Computed values

According to r²SCAN+D3(BJ), a two-dimensional crystal of monoclinic CuB2C8N8 [#12] (1-layer slab) has a largest spin moment on one atom of 0.754 μB.
According to HSE06, the (001) surface of CrSbSe [P213] (6.3 Å film) has a largest spin moment on one atom of 3.421 μB.